Computed values

- CrRh8 (space group I4/mmm, no. 139), neutral point defect v_Rh (next to 2 Cr and 10 Rh), 27-atom cell, Rh-rich: PBEsol (remark: doubtful: the cells may differ in a second way, such as a distortion that only some of them made, so their differences needn't come from the stated change) defect formation energy 2.57 eV
- YTi2Rh2 (space group I4/mmm, no. 139), neutral point defect v_Y, 25-atom cell, from the pure elements: mBEEF (remark: doubtful: it includes the strain energy of another functional's geometry) defect formation energy 3.83 eV
- ordered Sn0.6Si0.4 (space group Cm, no. 8), neutral point defect v_Si (site 2 of 4), 30-atom cell, Si-rich: SevenNet-l3i5 (machine-learned potential) defect formation energy 1.50 eV
- KVS2O8 (space group R-3, no. 148), neutral point defect O_i, 36-atom cell, from the pure elements: r²SCAN (remark: doubtful: it includes the strain energy of another functional's geometry) defect formation energy 0.33 eV
- LaRh2P2 (space group P3221, no. 154), neutral point defect H_i, 30-atom cell, from the pure elements: r²SCAN+SOC (remark: doubtful: it includes the strain energy of another functional's geometry) defect formation energy 0.58 eV
- ordered Zr1.25Ti0.75N (space group Pmm2, no. 25), neutral point defect O_i, 36-atom cell, from the pure elements: LDA (remark: doubtful: it includes the strain energy of another functional's geometry) defect formation energy -5.45 eV
- Ga3B2P5 (space group R3m, no. 160), neutral point defect v_B (site 2 of 2), 30-atom cell, from the pure elements: r²SCAN defect formation energy 2.18 eV
- In2Ga4BP7 (space group Cm, no. 8), neutral point defect v_P (site 5 of 7), 28-atom cell, from the pure elements: HSE06 (remark: doubtful: it includes the strain energy of another functional's geometry) defect formation energy 1.97 eV
- CaBi2S4, neutral point defect v_Bi in a sheet, 28-atom cell, from the pure elements: r²SCAN+D3(BJ)-ATM (remark: doubtful: a reported test of magnetic order or of stability may not show what is said of it) defect formation energy 2.92 eV
- ordered In0.2Al0.8P0.8Sb0.2 (space group R3m, no. 160), neutral point defect In_Al (site 4 of 4), 40-atom cell, from the pure elements: PBEsol defect formation energy 0.62 eV
- SnSi3C (space group R3m, no. 160), neutral point defect v_Si (site 1 of 6), 40-atom cell, from the pure elements: PBEsol defect formation energy 1.89 eV
- VNi2Al (space group P4/mmm, no. 123), neutral point defect Al_Ni, 32-atom cell, from the pure elements: PBEsol defect formation energy 0.86 eV
- VPt2Pd6 (space group Fmmm, no. 69), neutral point defect Va_Pt, 27-atom cell, from the pure elements: r²SCAN defect formation energy 1.28 eV
- TiAl7 (space group Fm-3m, no. 225), neutral point defect v_Al (next to 12 Al), 32-atom cell, Al-rich: SevenNet-0 (machine-learned potential) defect formation energy 0.09 eV
- ordered Mg0.125Zn0.875Se0.125Te0.875 (space group Cm, no. 8), neutral point defect v_Zn (site 1 of 7), 32-atom cell, from the pure elements: PBEsol (remark: doubtful: it relaxed to a cell whose proportions differ from the given one's by over 8%) defect formation energy 2.20 eV
- TaNb2Mo3 (space group Pmma), neutral Ta-on-Nb antisite (next to 4 Mo and 4 Nb), 24-atom cell, from the pure elements: r²SCAN+SOC (remark: doubtful: it includes the strain energy of another functional's geometry) defect formation energy -0.05 eV
- ZrZnInAl (space group Pmmm, no. 47), neutral point defect In_Al, 32-atom cell, from the pure elements: PBEsol defect formation energy 0.34 eV
- Sc2IrInO8 (space group Cmmm, no. 65), neutral point defect v_O (next to 1 Ir), 24-atom cell, from the pure elements: MACE-MPA-0 (machine-learned potential) defect formation energy 1.58 eV
- Cs2RhF4Cl2 (space group I4/mmm, no. 139), neutral point defect v_Cl, 36-atom cell, from the pure elements: PBEsol defect formation energy 1.41 eV
- RbLiHgF6 (space group P312), neutral Hg interstitial, 27-atom cell, from the pure elements: optB88-vdW (remark: doubtful: it includes the strain energy of another functional's geometry) defect formation energy -4.23 eV
- ScPd5Te (space group P4/mmm), neutral C interstitial, 28-atom cell, from the pure elements: r²SCAN+rVV10 (remark: doubtful: it includes the strain energy of another functional's geometry) defect formation energy 2.87 eV
- Au4AgCu2 (space group Pbam, no. 55), neutral point defect Cu_Au (11-fold site), 28-atom cell, from the pure elements: r²SCAN defect formation energy 0.38 eV
- Ta4MoSe10 (space group Cm), neutral Se vacancy (site 1 of 10), 45-atom cell, from the pure elements: r²SCAN+D3(BJ) defect formation energy 2.70 eV
- ordered PbSnS1.5Te0.5 (space group P-1, no. 2), neutral point defect S_Pb, 32-atom cell, from the pure elements: HSE06 (remark: doubtful: it includes the strain energy of another functional's geometry) defect formation energy 1.74 eV